Calculations on lithium tetrafluoroborate [P3₁21] with r2SCAN yield a calculated density of 2.13 g cm⁻³, an energy relative to the most stable decomposition products of 5 meV atom⁻¹ and an E_coh of 5.05 eV/atom. In experiments on it, the density is 1.967 g/cm³.
With r2SCAN, we obtain for Ca₄N₃ [Fd3̄m] a calculated density of 2.60 g cm⁻³, an energy relative to the most stable decomposition products of 139 meV atom⁻¹, an E_coh of 4.03 eV/atom and a N(EF) of 0.80 per eV per atom.
Calculations on sodium zinc pyrophosphate [P4₂/mnm] with r2SCAN yield a calculated density of 3.11 g cm⁻³, an energy relative to the most stable decomposition products of 9 meV atom⁻¹ and an E_coh of 4.86 eV/atom.
Calculations on Tl2GdO2Cl [P-3m1] with r²SCAN+rVV10 yield a calculated density of 8.66 g cm⁻³, an energy relative to the most stable decomposition products of 129 meV atom⁻¹ and an E_coh of 4.69 eV/atom.
With r2SCAN, we obtain for Hf3Ir5B2 [P4/mbm] a calculated density of 17.51 g cm⁻³, an energy relative to the most stable decomposition products of 83 meV atom⁻¹, an E_coh of 7.60 eV/atom and a N(EF) of 0.23 per eV per atom.
Calculations on K₄Te₂(CO₃) [P3̄m1] with r2SCAN yield a calculated density of 2.91 g cm⁻³ and an E_coh of 3.95 eV/atom.
Calculations on Sc2SI2 [R-3m] with r²SCAN+rVV10 yield a calculated density of 4.78 g cm⁻³, an energy relative to the most stable decomposition products of -32 meV atom⁻¹, an E_coh of 4.58 eV/atom and a N(EF) of 0.29 per eV per atom.
With PBE, we obtain for half-Heusler LiInSn [F4̄3m] a calculated density of 5.10 g cm⁻³, an energy relative to the most stable decomposition products of 29 meV atom⁻¹, an E_coh of 2.56 eV/atom and a N(EF) of 0.08 per eV per atom.
With r2SCAN, we obtain for KLaTa2O7 [Amm2] a calculated density of 6.46 g cm⁻³, an energy relative to the most stable decomposition products of 51 meV atom⁻¹ and an E_coh of 6.89 eV/atom.
Calculations on YPtCl7 [R3] with r²SCAN+rVV10 yield a calculated density of 3.63 g cm⁻³, an energy relative to the most stable decomposition products of 41 meV atom⁻¹ and an E_coh of 3.70 eV/atom.
With r2SCAN, we obtain for Th₂Zn₁₇ [R3̄m] a calculated density of 8.63 g cm⁻³, an energy relative to the most stable decomposition products of -21 meV atom⁻¹, an E_coh of 2.20 eV/atom and a N(EF) of 0.21 per eV per atom.
Calculations on Re₃OsN [P3̄m1] with r2SCAN yield a calculated density of 20.09 g cm⁻³, an E_coh of 7.18 eV/atom and a N(EF) of 0.315 per eV per atom.
With r²SCAN+rVV10, we obtain for half-Heusler ErNiSb [F4̄3m] a calculated density of 9.48 g cm⁻³ and an energy relative to the most stable decomposition products of -118 meV atom⁻¹.
Calculations on NaPaF₆ [P4₂/m] with r²SCAN+rVV10 yield a calculated density of 5.61 g cm⁻³, an energy relative to the most stable decomposition products of -52 meV atom⁻¹ and an E_coh of 5.53 eV/atom.
With r²SCAN+rVV10, we obtain for Cs₃Au₃P₂ [Cmcm] a calculated density of 6.80 g cm⁻³, an energy relative to the most stable decomposition products of 17 meV atom⁻¹ and an E_coh of 3.19 eV/atom.
Calculations on Na2MnCl4 [Pbam] with r²SCAN+U yield a calculated density of 2.55 g cm⁻³ and an energy relative to the most stable decomposition products of 8 meV atom⁻¹. In experiments on it, the density is 2.54 g/cm³ (Sr2PbO4 type, single crystal, X-ray density).
With r2SCAN, we obtain for Tl₃Ti₂F₁₁ [I4/mmm] a calculated density of 5.33 g cm⁻³ and an E_coh of 4.67 eV/atom.
With r²SCAN+rVV10, we obtain for RbRuBrF₅ [P2₁/m] a calculated density of 4.36 g cm⁻³ and an E_coh of 3.79 eV/atom.
Calculations on CeWFeB₆ [Imm2] (NSP calculation) with r2SCAN yield a calculated density of 8.48 g cm⁻³, an E_coh of 6.46 eV/atom and a N(EF) of 0.273 per eV per atom.
Calculations on LiScZrO₄ [P2/c] with r2SCAN yield a calculated density of 4.00 g cm⁻³, an energy relative to the most stable decomposition products of 25 meV atom⁻¹ and an E_coh of 6.67 eV/atom.
With r²SCAN+rVV10, we obtain for NaSnC6 [P-1] a calculated density of 3.21 g cm⁻³, an E_coh of 6.40 eV/atom and a N(EF) of 0.086 per eV per atom.
With PBE, we obtain for LaSbTe [I4/mmm] a calculated density of 6.81 g cm⁻³, an energy relative to the most stable decomposition products of 13 meV atom⁻¹, an E_coh of 4.38 eV/atom and a N(EF) of 0.24 per eV per atom.
Calculations on nickel titanate [P1] with r²SCAN+U yield a calculated density of 4.99 g cm⁻³. When NiTiO3 (R-3) is measured, the density is 5.08 g/cm³.
Calculations on Mn₂O(SeO₃)₂ [C2] with r²SCAN+U+rVV10 yield a calculated density of 3.86 g cm⁻³.
With r²SCAN+D4, we obtain for (SF3)(SOF2)(SO3F) [P1] a calculated density of 2.40 g cm⁻³.
With r2SCAN, we obtain for YFeSi [P4/nmm] a calculated density of 5.23 g cm⁻³, an energy relative to the most stable decomposition products of 55 meV atom⁻¹ and a N(EF) of 0.69 per eV per atom.
With rev-vdW-DF2, we obtain for TlAs4O6F [P1] a calculated density of 4.63 g cm⁻³ and an energy relative to the most stable decomposition products of 50 meV atom⁻¹.
Calculations on Ba₂Pt₃O₈ [C2/m] with r²SCAN+rVV10 yield a calculated density of 8.32 g cm⁻³, an energy relative to the most stable decomposition products of 49 meV atom⁻¹ and an E_coh of 4.99 eV/atom.
Calculations on KU₂O₆ [P4/nmm] with r2SCAN yield a calculated density of 6.71 g cm⁻³, an energy relative to the most stable decomposition products of 29 meV atom⁻¹ and an E_coh of 6.43 eV/atom.
With r²SCAN+U, we obtain for Rb₂CrCl₂F₄ [I4/mmm] a calculated density of 3.31 g cm⁻³ and an energy relative to the most stable decomposition products of 61 meV atom⁻¹.
Calculations on manganese arsenide [I4/mmm] with r2SCAN yield a calculated density of 4.61 g cm⁻³ and an E_coh of 3.34 eV/atom. Measurements on MnAs (hexagonal, P63/mmc) find a density of 6.2 g/cm³ (X-ray diffraction).
With r²SCAN+U, we obtain for Rb₂Sr₃O₄ [P3̄m1] a calculated density of 4.19 g cm⁻³ and an energy relative to the most stable decomposition products of 51 meV atom⁻¹.